Relaxed structures from a DFT study of the Al vacancy at the Al core of the 90° Shockley partial in AlAs (F-43m)

They can include metastable forms and reference structures, such as a clean host or a free molecule. Learned potentials proposed many of the starting structures, and made any amorphous part.

The defect in the dipole's cell (Al287As288, charge +1), relaxed in r2SCAN:
575
Lattice="19.6482 -19.728 0.0167 22.0094 19.728 -0.0284 0 0 16.0645" pbc="T T T"
As 20.495 -16.851 0.02
Al 22.804 -16.027 0.033
As 15.695 -13.561 0.017
As 22.668 -13.567 0.021
Al 18.022 -12.733 0.016
Al 24.965 -12.727 0.033
As 10.992 -10.279 0.023
As 17.982 -10.267 0.009
As 24.917 -10.271 0.015
Al 20.307 -9.45 0.008
Al 27.222 -9.461 0.011
Al 13.321 -9.42 0.018
As 27.233 -7.003 0.006
As 13.346 -6.936 0.017
Al 22.655 -6.163 0
Al 29.539 -6.206 0.02
Al 8.664 -6.091 0.009
Al 15.696 -6.133 0.007
As 15.789 -3.668 0.013
As 29.604 -3.738 0.012
Al 3.858 -2.864 0.009
Al 18.154 -2.87 -0.001
As 18.428 -0.416 0.023
Al 1.175 0.423 0.018
Al 8.384 0.504 0.047
As 35.493 2.831 0.01
As 21.141 2.868 -0.007
Al 23.484 3.71 -0.011
Al 37.824 3.705 -0.009
As 16.693 6.142 -0.005
As 30.648 6.108 0.036
As 23.618 6.17 -0.005
Al 19 6.97 -0.009
Al 25.954 6.99 0.002
Al 32.992 6.96 0.003
As 19.053 9.431 0.001
As 12.164 9.454 -0.012
As 26.008 9.459 -0.002
Al 14.466 10.236 0.026
Al 21.357 10.272 -0.008
Al 28.34 10.292 0.01
As 21.335 12.737 -0.011
As 28.343 12.77 -0.009
Al 16.732 13.492 -0.005
Al 23.646 13.567 -0.014
As 23.549 16.03 -0.025
Al 18.904 16.833 -0.023
As 3.535 -0.412 0.079
Al 30.629 3.627 0.095
Al 9.983 3.778 0.051
As 14.439 12.681 0.072
Al 31.924 -3.013 0.227
As 32.483 -0.605 0.74
As 34.788 -0.613 1.747
As 28.83 -0.47 1.932
As 14.723 -0.341 1.942
Al 24.319 0.426 1.924
As 17.015 -16.843 2.015
Al 19.334 -16.016 2.022
As 19.197 -13.558 2.019
As 26.124 -13.574 2.025
Al 14.486 -12.767 2.024
Al 21.511 -12.74 2.021
As 14.478 -10.283 2.021
As 21.463 -10.28 2.013
As 28.354 -10.287 2.016
Al 23.771 -9.456 2.016
Al 30.658 -9.506 2.009
Al 9.827 -9.421 2.031
Al 16.813 -9.448 2.018
As 30.646 -7.073 2.013
As 16.846 -6.975 2.016
As 23.79 -6.996 2.005
As 9.838 -6.929 2.023
Al 19.186 -6.162 2.009
Al 26.098 -6.185 2.006
Al 12.161 -6.033 2.002
As 5.083 -3.666 2.018
As 19.3 -3.698 2.005
As 26.187 -3.721 1.993
As 12.165 -3.528 1.978
Al 35.159 -3.044 2.015
Al 21.642 -2.868 1.993
Al 28.494 -2.93 2.01
Al 7.425 -2.82 2.025
Al 14.567 -2.806 1.989
As 21.955 -0.415 1.969
Al 4.791 0.431 2.032
Al 17.184 0.431 1.974
Al 39.367 0.433 1.97
As 10.969 2.704 1.976
As 4.331 2.867 2.017
As 17.647 2.86 1.989
As 24.661 2.873 1.982
Al 34.207 3.579 2.019
Al 6.624 3.694 2.014
Al 19.983 3.69 1.988
Al 27.037 3.676 1.995
Al 13.083 3.796 1.983
As 20.139 6.15 1.999
As 27.127 6.144 2.004
As 34.155 6.074 2.003
As 13.28 6.233 1.996
Al 8.762 6.995 1.999
Al 15.582 6.987 2.004
Al 22.457 6.991 1.999
Al 29.478 6.951 2.046
As 15.613 9.433 2.026
As 29.511 9.437 2.02
As 22.516 9.456 2.001
Al 17.908 10.255 2.009
Al 24.837 10.287 2.002
As 17.88 12.711 2.011
As 24.829 12.756 1.995
Al 20.172 13.551 1.998
Al 27.155 13.592 1.998
As 20.066 16.012 1.984
Al 22.359 16.852 1.981
As 22.052 19.309 1.986
Al 32.939 -6.297 2.121
As 7.252 -0.354 2.072
As 31.764 2.78 2.15
As 32.895 -3.861 2.265
Al 31.067 0.412 2.468
As 38.151 -0.42 3.918
Al 27.674 0.415 3.888
Al 35.763 0.417 3.884
Al 13.59 0.546 3.941
Al 10.019 3.756 3.918
As 20.502 -16.853 4.023
Al 22.809 -16.031 4.028
As 15.693 -13.571 4.023
As 22.663 -13.575 4.026
Al 24.963 -12.756 4.021
Al 18.021 -12.742 4.023
As 10.991 -10.292 4.034
As 17.986 -10.278 4.019
As 24.901 -10.301 4.02
Al 20.309 -9.458 4.018
Al 27.199 -9.492 4.016
Al 13.314 -9.412 4.021
As 27.188 -7.052 4.015
As 20.34 -6.996 4.01
As 13.328 -6.918 4.009
Al 29.501 -6.331 4.021
Al 22.657 -6.167 4.009
Al 8.667 -6.086 4.038
Al 15.68 -6.113 4.013
As 29.488 -3.912 4.003
As 36.302 -3.763 4.043
As 22.77 -3.706 3.997
As 8.657 -3.594 4.044
As 15.75 -3.634 4.005
Al 3.845 -2.876 4.017
Al 18.132 -2.857 3.999
Al 25.089 -2.88 3.996
As 3.569 -0.417 3.993
As 18.384 -0.401 3.966
As 25.364 -0.423 3.961
Al 1.215 0.425 3.99
Al 20.783 0.42 3.967
As 28.195 2.836 4.024
As 7.75 2.903 4.05
As 14.22 2.94 3.984
As 21.143 2.866 3.983
As 35.472 2.858 4.006
Al 16.548 3.698 4.001
Al 23.488 3.7 3.986
Al 37.821 3.696 3.985
As 9.896 6.206 4.02
As 16.697 6.156 4.015
As 23.62 6.164 4
Al 32.992 6.946 4.018
Al 12.166 7.048 4
Al 19.005 6.974 4.008
Al 25.955 6.986 4.007
As 19.054 9.433 4.013
As 12.157 9.48 4.015
As 26.008 9.457 4.008
Al 14.473 10.223 4.041
Al 21.357 10.272 4.009
Al 28.34 10.29 4.021
As 21.333 12.735 4.005
As 28.345 12.772 4.01
Al 16.735 13.508 4.027
Al 23.642 13.562 4.001
As 23.541 16.024 3.988
Al 18.904 16.854 3.982
Al 11.027 -2.714 4.058
Al 8.419 0.524 4.074
Al 30.614 3.62 4.146
As 30.643 6.101 4.078
As 14.459 12.658 4.087
As 11.083 -0.229 4.216
Al 31.699 -3.037 4.267
As 31.173 -0.619 4.801
As 28.854 -0.616 5.771
As 34.822 -0.476 5.924
Al 39.35 0.423 5.931
As 16.994 -16.853 6.021
Al 19.32 -16.028 6.026
As 19.187 -13.569 6.032
As 26.103 -13.557 6.036
Al 14.524 -12.734 6.032
Al 21.502 -12.749 6.03
As 14.497 -10.263 6.02
As 21.454 -10.288 6.028
As 28.348 -10.267 6.029
Al 23.761 -9.465 6.022
Al 30.654 -9.485 6.044
Al 9.827 -9.44 6.046
Al 16.828 -9.438 6.022
As 9.836 -6.953 6.044
As 16.858 -6.97 6.006
As 23.775 -7.008 6.02
Al 19.195 -6.158 6.011
Al 26.082 -6.211 6.022
Al 12.175 -6.09 6.038
As 26.147 -3.758 6.015
As 5.031 -3.699 6.035
As 19.309 -3.696 5.991
Al 28.458 -3.036 5.999
Al 7.351 -2.852 6.032
Al 21.648 -2.866 6
Al 35.139 -2.94 6.033
Al 14.597 -2.794 6.031
As 7.052 -0.389 5.971
As 21.94 -0.412 5.971
As 14.811 -0.32 5.966
Al 4.684 0.422 5.993
Al 17.253 0.437 5.982
Al 24.284 0.436 5.975
As 4.295 2.867 6.022
As 17.696 2.871 5.993
As 24.639 2.881 6
Al 6.576 3.717 6.034
Al 20.021 3.695 5.995
Al 27.003 3.694 6.007
Al 34.287 3.689 6.05
Al 13.267 3.843 6.034
As 20.154 6.157 6.012
As 27.114 6.156 6.021
As 34.204 6.152 6.025
As 13.297 6.269 6.015
Al 8.736 7.017 6.004
Al 15.607 7.01 6.03
Al 22.469 6.988 6.01
As 29.503 9.441 6.035
As 22.516 9.452 6.016
Al 17.921 10.257 6.023
Al 24.835 10.274 6.017
As 17.894 12.706 6.024
As 24.811 12.74 6.011
Al 20.179 13.563 6.011
Al 27.133 13.563 6.015
As 20.069 16.027 5.993
Al 22.363 16.861 5.994
As 22.07 19.321 5.959
As 30.646 -7.048 6.051
Al 32.95 -6.288 6.106
As 12.202 -3.594 6.054
As 11.012 2.97 6.074
Al 29.463 6.965 6.063
As 15.621 9.451 6.051
As 32.916 -3.847 6.192
As 31.947 2.833 6.17
Al 32.6 0.455 6.482
Al 11.352 0.577 6.525
As 18.479 -0.415 7.946
As 25.502 -0.412 7.933
Al 27.9 0.42 7.904
Al 35.991 0.397 7.884
As 20.478 -16.858 8.035
Al 22.777 -16.029 8.039
As 15.698 -13.565 8.043
As 22.656 -13.568 8.039
Al 18.025 -12.738 8.043
Al 24.946 -12.717 8.029
As 17.985 -10.271 8.035
As 24.91 -10.262 8.031
Al 13.328 -9.452 8.035
Al 20.309 -9.452 8.035
Al 27.212 -9.444 8.03
As 13.366 -6.978 8.014
As 20.336 -6.985 8.026
As 27.229 -6.989 8.034
Al 22.656 -6.16 8.026
Al 15.706 -6.145 8.015
As 36.298 -3.783 8.022
As 15.817 -3.675 7.989
As 22.772 -3.693 8.014
As 29.604 -3.734 8.046
Al 3.844 -2.866 8.048
Al 10.841 -2.909 8.032
Al 18.179 -2.865 8.002
Al 25.095 -2.863 8.014
As 3.575 -0.404 8.039
As 38.308 -0.426 7.974
Al 1.2 0.419 8.013
Al 20.82 0.423 7.973
As 35.496 2.83 8.04
As 21.159 2.872 8.005
As 28.22 2.857 7.996
As 14.408 3.056 8.026
Al 23.494 3.708 8.011
Al 37.829 3.701 8.018
Al 9.902 3.823 8.044
Al 16.695 3.777 8.024
As 16.754 6.216 8.035
As 23.618 6.166 8.023
As 9.859 6.253 8.027
Al 12.163 7.03 8.03
Al 19.051 7.014 8.027
Al 25.95 6.977 8.032
Al 32.99 6.951 8.037
As 25.992 9.44 8.03
As 12.159 9.461 8.031
As 19.073 9.465 8.034
Al 21.374 10.29 8.026
Al 28.32 10.253 8.044
As 28.293 12.717 8.031
As 21.339 12.751 8.022
Al 16.735 13.497 8.027
Al 23.648 13.572 8.021
As 23.54 16.035 8.01
Al 18.911 16.837 8.007
As 10.992 -10.291 8.058
Al 8.604 -6.181 8.053
Al 29.539 -6.202 8.052
As 8.508 -3.729 8.06
Al 7.851 0.439 8.124
Al 13.882 0.677 8.066
As 7.656 2.898 8.064
Al 30.625 3.623 8.127
As 30.645 6.103 8.069
Al 14.466 10.242 8.061
As 14.441 12.686 8.105
As 10.044 -0.574 8.157
Al 31.926 -3.012 8.26
As 32.485 -0.604 8.775
Al 11.558 0.625 9.555
As 34.794 -0.61 9.778
As 12.273 -3.649 9.937
As 15.134 -0.381 9.94
As 17.015 -16.844 10.046
As 26.072 -13.519 10.041
As 14.484 -10.296 10.048
As 21.46 -10.278 10.044
As 28.337 -10.247 10.042
Al 16.818 -9.452 10.044
Al 23.767 -9.453 10.043
Al 30.652 -9.495 10.048
As 30.645 -7.065 10.048
As 16.853 -6.977 10.035
As 23.785 -6.991 10.036
Al 19.19 -6.159 10.034
Al 26.093 -6.178 10.038
Al 12.198 -6.125 10.005
As 19.308 -3.691 10.023
As 26.18 -3.714 10.026
Al 35.162 -3.042 10.048
Al 21.648 -2.862 10.02
Al 28.489 -2.927 10.042
Al 14.676 -2.818 9.987
As 28.822 -0.467 9.966
As 21.95 -0.406 9.988
Al 17.449 0.425 9.985
Al 24.316 0.428 9.953
Al 39.39 0.434 9.997
As 4.236 2.864 10.045
As 17.753 2.875 10.028
As 24.66 2.875 10.015
As 11.003 2.97 10.021
Al 20.056 3.708 10.027
Al 27.035 3.674 10.029
Al 6.488 3.764 10.031
Al 13.266 3.835 10.024
As 27.126 6.142 10.038
As 34.156 6.07 10.037
As 20.171 6.166 10.034
As 13.304 6.263 10.043
Al 8.707 7.047 10.02
Al 15.614 7.012 10.044
Al 22.48 6.999 10.035
As 22.522 9.461 10.036
Al 17.919 10.268 10.044
Al 24.839 10.284 10.039
As 17.884 12.722 10.046
As 24.817 12.749 10.034
Al 20.177 13.559 10.033
Al 27.137 13.577 10.042
As 20.068 16.02 10.019
Al 22.36 16.858 10.019
As 22.087 19.32 10.009
Al 19.333 -16.018 10.052
As 19.196 -13.559 10.051
Al 14.492 -12.777 10.054
Al 21.509 -12.74 10.051
Al 9.828 -9.432 10.07
As 9.843 -6.942 10.058
As 5.042 -3.687 10.066
Al 7.36 -2.813 10.094
Al 4.64 0.418 10.114
Al 34.21 3.575 10.052
Al 29.477 6.945 10.081
As 29.51 9.429 10.054
As 15.621 9.453 10.062
Al 32.94 -6.293 10.156
As 6.985 -0.364 10.247
As 31.762 2.779 10.184
As 32.898 -3.857 10.299
Al 31.062 0.413 10.5
As 11.902 -0.441 11.728
As 38.163 -0.415 11.947
Al 27.663 0.415 11.924
Al 35.772 0.419 11.915
As 13.351 -6.951 12.037
As 20.335 -6.989 12.046
As 27.183 -7.042 12.05
Al 22.654 -6.165 12.046
Al 15.697 -6.129 12.041
As 29.485 -3.907 12.035
As 15.795 -3.653 12.029
As 22.762 -3.701 12.035
Al 18.168 -2.856 12.033
Al 25.082 -2.878 12.033
Al 11.21 -2.802 11.98
As 25.348 -0.418 12.002
Al 14.136 0.424 12.013
Al 20.836 0.422 12.029
As 14.331 2.89 12.007
As 21.168 2.872 12.041
As 35.476 2.859 12.04
As 7.581 2.998 12.041
Al 16.621 3.709 12.028
Al 23.505 3.707 12.031
Al 37.826 3.699 12.023
Al 9.852 3.828 12.028
As 16.724 6.164 12.047
As 23.633 6.171 12.04
As 9.86 6.264 12.008
Al 12.156 7.048 12.042
Al 19.026 6.983 12.04
Al 25.965 6.995 12.044
As 19.061 9.439 12.047
As 12.154 9.48 12.049
As 26.021 9.468 12.043
Al 21.362 10.276 12.044
As 21.332 12.737 12.041
As 28.371 12.797 12.041
Al 23.64 13.563 12.04
As 23.529 16.023 12.03
Al 18.905 16.856 12.018
As 20.478 -16.853 12.07
Al 22.778 -16.026 12.083
As 15.695 -13.568 12.062
As 22.649 -13.57 12.067
Al 18.024 -12.739 12.059
Al 24.942 -12.736 12.068
As 10.995 -10.296 12.071
As 17.985 -10.273 12.055
As 24.892 -10.286 12.056
Al 20.31 -9.454 12.054
Al 27.19 -9.48 12.057
Al 13.326 -9.434 12.053
Al 29.498 -6.325 12.055
Al 8.695 -6.028 12.063
As 36.302 -3.761 12.078
As 8.733 -3.507 12.062
Al 3.828 -2.871 12.07
As 3.524 -0.415 12.12
As 18.471 -0.404 12.056
Al 1.188 0.424 12.064
As 28.191 2.836 12.061
As 30.642 6.1 12.114
Al 32.992 6.943 12.052
Al 14.471 10.225 12.078
Al 28.354 10.308 12.054
As 14.458 12.659 12.121
Al 16.735 13.509 12.063
Al 30.612 3.619 12.18
Al 31.698 -3.035 12.299
Al 8.128 0.607 12.284
As 31.169 -0.617 12.833
Al 10.474 0.618 13.368
As 28.85 -0.615 13.804
As 19.302 -3.691 14.049
Al 28.455 -3.036 14.033
Al 21.644 -2.865 14.047
As 34.822 -0.475 13.952
Al 24.282 0.438 14.031
Al 39.337 0.424 13.978
As 24.642 2.883 14.049
As 10.951 2.978 13.99
Al 20.016 3.696 14.047
Al 27.005 3.699 14.047
Al 13.219 3.772 13.991
As 13.286 6.214 14.029
Al 8.736 7.018 14.045
Al 22.47 6.99 14.048
As 24.826 12.748 14.044
Al 20.173 13.557 14.047
Al 27.149 13.583 14.044
As 20.062 16.021 14.03
Al 22.354 16.858 14.036
As 22.046 19.318 14.024
As 16.992 -16.851 14.065
Al 19.318 -16.024 14.077
As 19.187 -13.564 14.073
As 26.091 -13.524 14.086
Al 14.524 -12.726 14.073
Al 21.503 -12.746 14.078
As 14.495 -10.253 14.07
As 21.453 -10.285 14.067
As 28.348 -10.265 14.062
Al 23.762 -9.467 14.069
Al 30.652 -9.482 14.077
Al 9.831 -9.421 14.075
Al 16.827 -9.432 14.062
As 16.853 -6.963 14.055
As 23.773 -7.009 14.058
As 30.645 -7.045 14.082
As 9.853 -6.928 14.065
Al 32.949 -6.286 14.14
Al 19.191 -6.154 14.054
Al 26.081 -6.213 14.062
Al 12.201 -6.1 14.058
As 26.145 -3.759 14.05
As 5.066 -3.682 14.059
As 12.273 -3.623 14.055
Al 35.137 -2.939 14.066
Al 7.388 -2.795 14.067
Al 14.654 -2.824 14.057
As 21.937 -0.41 14.053
Al 4.652 0.423 14.146
Al 17.319 0.423 14.085
As 4.28 2.871 14.075
As 17.692 2.864 14.053
Al 34.289 3.691 14.083
Al 6.545 3.759 14.085
As 20.153 6.156 14.051
As 27.119 6.162 14.059
As 34.206 6.153 14.059
Al 15.587 6.987 14.053
Al 29.466 6.974 14.097
As 15.614 9.432 14.082
As 22.521 9.454 14.051
As 29.51 9.454 14.068
Al 17.913 10.245 14.056
Al 24.841 10.282 14.051
As 17.889 12.696 14.058
As 32.915 -3.846 14.224
As 6.989 -0.373 14.239
As 14.937 -0.371 14.157
As 31.948 2.834 14.202
Al 32.599 0.455 14.511
As 10.91 -0.244 15.696
Al 27.905 0.421 15.939
Al 35.98 0.397 15.918
Al 10.973 -2.704 15.975
As 25.511 -0.416 15.974
As 38.291 -0.43 16.013
Al 13.498 0.544 16.011
As 14.2 2.923 16.045
As 28.225 2.858 16.031
Al 16.534 3.683 16.044
As 9.883 6.222 16.041
Al 12.167 7.021 16.045
As 20.334 -6.986 16.065
As 36.293 -3.788 16.055
As 22.772 -3.697 16.054
As 8.634 -3.61 16.061
Al 25.096 -2.865 16.051
Al 20.787 0.421 16.057
As 7.725 2.898 16.052
